Calculated properties

* hexagonal gallium(III) nitride, nitrogen vacancy, charge +2, spin 1/2, about C3v symmetry, nucleus: Ga with 4 N at 1.93 to 1.98 Å, 3.05 Å from the atom with the most spin, mean of 6 alike: DD-PBE0 on HSE06 geometries (remark: this charge is never the stable one) CQ(⁶⁹Ga) 12.7 MHz, atomic spin population (Voronoi partitioning) 0.004 electrons